Calculated properties

Task: estimate the r2SCAN result for an O atom (bonded to 2 In and 2 Zn; 3.75 Å from the defect) at interstitial H (charge -1; as H on metal; nearest metals Ga at 1.6 Å, Zn at 1.8 Å, Zn at 2.9 Å, Ga at 3.1 Å and Zn at 3.5 Å) in amorphous InGaZnO4 (a-InGaZnO4) (remark: such values missed their lab check; a learned potential made the glass; usually not the lowest form at this charge; includes a lasting rearrangement of the glass).
Answer: quadrupole coupling C_Q of ¹⁷O -3.19 MHz and field-gradient asymmetry η 0.81